We ran HISS on the point defect Ca(Y) (16-fold site) in monoclinic Y3Ru3Ga8 (C2/m, monoclinic) (site fraction 1/6) and found that its density of states within about 0.4 eV of the Fermi energy is 0.353 states/eV per atom. When tetragonal Sc4ZrNi5 (P4/mmm, tetragonal) is calculated with HSE06, the calculated band-gap energy is 0.00 eV.